When BiS2 (No. 4) is calculated with r2SCAN+rVV10, the average net Bader charge per Bi atom is 1.35 e and the average net Bader charge per S atom is -0.67 e.

We ran r2SCAN on Sr2Zn3Sn (No. 69) and found that its Sr 4d contribution to N(EF) in states per eV per Sr atom is 0.67, its Zn 3d contribution to N(EF) in states per eV per Zn atom is 0.006, its Sn 5s contribution to N(EF) in states per eV per Sn atom is 0.019 and its Sn 5p contribution to N(EF) in states per eV per Sn atom is 0.48.

When TiTaGeC (No. 186) is calculated with r2SCAN, the volume-normalised absorption cross-section of a small spherical particle in water over 400–700 nm is 15 μm²/μm³ and the volume-normalised absorption cross-section of a small spherical particle in water over 700–1350 nm is 5.8 μm²/μm³.

We ran r2SCAN+rVV10 on C13H15NO4 (P-1) and found that its energy above the hull (EAH) is 244 meV/atom, its energy of cohesion is 4.82 eV per atom and its D_calc is 1.42 g/cc.

When Cu7PSe6 (Pna21) is calculated with r2SCAN, the energy above the hull (EAH) is 66 meV/atom, the energy of cohesion is 3.40 eV per atom and the D_calc is 6.12 g/cc.

We ran r2SCAN on LaNiSi3 (Cmmm) and found that its cell volume per atom is 18 Å³/atom.

When ZnPtF6 (No. 163) is calculated with r2SCAN, the Zn 3d orbital occupancy per atom is 9.9, the Zn 3d-band center vs. VBM (occupied states) is -3.77 eV, the Pt 5d orbital occupancy per atom is 7.4, the Pt 5d-band center vs. VBM (occupied states) is -3.10 eV, the F 2p orbital occupancy per atom is 5.6 and the F 2p-band center vs. VBM (occupied states) is -3.59 eV.

We ran r2SCAN on Mn2RhPt (P4/mmm) and found that its Mn 3d orbital occupancy per atom is 5.5, its EF-referenced center of mass of the occupied Mn 3d partial DOS is -3.04 eV, its Rh 4d orbital occupancy per atom is 8.5, its EF-referenced center of mass of the occupied Rh 4d partial DOS is -2.35 eV, its Pt 5d orbital occupancy per atom is 9.1 and its EF-referenced center of mass of the occupied Pt 5d partial DOS is -3.55 eV.